LiRhF<sub>4</sub> (Cmmm), [010] axis strained uniaxially by +1.2% | HSE06 | distance from fluorine to the furthest atom in its first coordination sphere 2.280 angstrom | mean transverse normal strain -0.115 %
TiIrSi2 (Pmn21) | PET-OMat-S (machine-learned potential) | cell volume per atom 14.2 Å³/atom
ZrSe2Br2 (C2/m) | MS-PBEl (remark: doubtful) | electron effective mass 1.09 m_0
SrGeF<sub>6</sub> (Fm-3m), -1.2% equibiaxial strain in (111) | r2SCAN+SOC | computed direct band gap 7.301 eV